[DFT (r2SCAN)] Ga substituting for Hf near the a-HfO₂/a-In₃GaZn₂O₈ interface, 0.1 Å into the amorphous In3GaZn2O8 from interface 1, at a site bonded to 6 O (remark: one site in one model; a metastable level in HSE06; the glass itself may hold the carrier; the same calculation in HSE06 missed its lab check): (0/-1) charge transition level above the VBM of amorphous In₃GaZn₂O₈ = 0.19 eV
[DFT (r2SCAN)] interstitial O near the interface of amorphous Al2O3 on amorphous In3GaZn2O8, 2.4 Å into the amorphous In3GaZn2O8 from interface 1, bonded to 2 Ga + 1 O at charge +2, bonded to 2 Ga + 1 Zn at charge -2 (remark: one site in one model; a metastable level in HSE06; the glass itself may hold the carrier; not converged with the cell's size; its depth differs with its charge; the same calculation in HSE06 missed its lab check): (-1/-2) charge transition level above the VBM of amorphous In₃GaZn₂O₈ = 0.16 eV